NiCuIn3 (P3m1), Zn substituting for In (next to 3 Cu, 6 In and 2 Ni), 1 in 18 | PET-MAD-S 1.6 (machine-learned potential) | ΔE_sub: 0.0 eV
chalcopyrite CdSiP₂, Au substituting for Cd (Au_Cd), on 1 of 10 sublattice sites | r2SCAN+rVV10 | ΔE_sub: 1.1 eV
scrutinyite-type SnO2, rhenium substituting for tin, 1 out of 8 | MACE-MPA-0 (machine-learned potential) | ΔE_sub: 1.7 eV
hafnium silicide Hf₅Si₄ (#92), Zr substituting for Hf (Zr_Hf) (6-fold site), on 1 of 20 sublattice sites | r2SCAN | ΔE_sub: -0.1 eV
Föppl-structure LiO, Rh substituting for Li (Rh_Li) (site 2 of 2), on 1 of 16 sublattice sites | MACE-MPA-0 (machine-learned potential) | ΔE_sub: 1.7 eV
intermetallic Sc₂PdCuAl₄ (#38), Ti substituting for Sc (Ti_Sc) (next to 10 Al and 3 Cu), on 1 of 8 sublattice sites | LDA (remark: doubtful: it includes the strain energy of another functional's geometry) | ΔE_sub: 0.9 eV
molybdenum iodide MoI₃ (#59), Se substituting for I (Se_I) (site 2 of 4), on 1 of 24 sublattice sites | r2SCAN+rVV10 (remark: doubtful: the cell may not be fully relaxed) | ΔE_sub: 0.8 eV
TeO3, N substituting for O in a sheet, 1 in 24 | r2SCAN+D3(BJ) | ΔE_sub: 4.5 eV
niobium sulfide Nb₃S₄ (#176), Ti substituting for Nb (Ti_Nb), on 1 of 12 sublattice sites | rev-vdW-DF2 (remark: doubtful: it includes the strain energy of another functional's geometry) | ΔE_sub: -0.7 eV
MgIn2SnAs4 (I-42m), Ca substituting for Mg, 1 in 4 | r2SCAN+SOC (remark: doubtful: it includes the strain energy of another functional's geometry) | ΔE_sub: -0.3 eV
yttrium scandium aluminum nitride Y₂Sc₃AlN₆ (#5), Zr substituting for Sc (Zr_Sc) (site 2 of 3), on 1 of 12 sublattice sites | r2SCAN+SOC | ΔE_sub: 0.0 eV
rubidium gold bromide Rb₃AuBr₂ (#139), Na substituting for Rb (Na_Rb) (next to 4 Au and 2 Br), on 1 of 15 sublattice sites | r2SCAN+D3(BJ) | ΔE_sub: 0.6 eV
nickel germanide Ni₂Ge (#194), Pb substituting for Ge (Pb_Ge), on 1 of 12 sublattice sites | PBEsol | ΔE_sub: 2.1 eV
Ti2Mo5 (R-3m), V substituting for Mo (site 2 of 3), 1 in 20 | SevenNet-0 (machine-learned potential) | ΔE_sub: 0.2 eV
RuAl2 (I4/mmm), Bi substituting for Al, 1 in 18 | PBEsol (remark: doubtful: two programs disagree under PBEsol) | ΔE_sub: 3.2 eV
Hf3TaS7Se (P3m1), Br substituting for S (site 4 of 7), 1 in 28 | PET-OMat-S (machine-learned potential) (remark: doubtful: it includes the strain energy of another functional's geometry) | ΔE_sub: -0.5 eV